First-principles data

CuAl intermetallic [C2/m], fluorine at an interstitial site complexed with the copper vacancy, Cu vacancy at the 4i site, nearest neighbor Al at 2.38 Å, β = 125°; LAK + defect scattering theory (remark: not checked against measurements); average residual resistivity per at.% over crystal directions, dilute limit 16.2 μΩ cm per at.%
4H-SiC, gold-on-silicon substitution, 4H polytype, charge -2, spin 1/2, on the hexagonal site of Si, about Cs symmetry, nucleus: C with 3 Si at 1.81 to 1.84 Å and 1 Au at 2.14 Å, 2.14 Å from the atom with the most spin, mean of 2 alike; HSE06; smallest-magnitude principal component of the carbon-13 HFC tensor 6.80 MHz; A(¹³C) principal value (second largest in magnitude) 7.40 MHz; largest-magnitude principal value of the ¹³C hyperfine tensor 75.2 MHz; core-polarization contribution to the ¹³C isotropic hyperfine coupling constant -26.5 MHz
V_O–H complex near the a-La2O3/a-SiO2 interface, 0.5 Å deep in a-La2O3, measured from interface 1; HISS (remark: one site in one model; not checked against measurements); DFT reaction energy of passivation against H2 molecules, EF at mid-gap in amorphous La2O3 (negative values exothermic) -1.65 eV
amorphous In-Ga-O with In:Ga = 2:1, In atom (bonded to 5 O; 2.92 Å from the defect) at an O vacancy holding one H (charge +1; as H on metal; the missing O was bonded to 1 In and 2 Ga; nearest metals Ga at 1.9 Å, Ga at 2.5 Å, In at 2.6 Å, In at 2.9 Å and Ga at 3.6 Å); HSE06 on r2SCAN geometries (remark: such values missed their lab check, which had only other elements; a learned potential made the glass; the sign means little, as η is near 1); ¹¹⁵In quadrupole coupling C_Q (eQV_zz/h) 247 MHz